Compound	Symmetry	Theory	Remark	E_mix (ref. Ba2HfPbO6 and Sr2HfPbO6, both P4/mmm) [meV/atom]
orthorhombic BaSrHfPbO6	Pmmm	DFT-PBEsol	doubtful: the cell and its end members may not have kept one structure	0.996